Compound; Space group; Case; Method; Result
ordered Mg0.25Hg0.25Zn0.25Cd0.25S; No. 8; -; PET-OMat-S (machine-learned potential); bulk modulus B 56 GPa
KRbSn2S2O; No. 12; -; r²SCAN; harmonic mean of the directional hole effective masses 0.306 m_0
CrIr; No. 187; (11-20) slab, 6.6 Å film; HSE06; vacuum work function 4.62 eV
Hf2Rh6C; No. 225; neutral O interstitial, 36-atom cell; HSE06; DOS within ~0.4 eV of E_F 0.459 states/eV per atom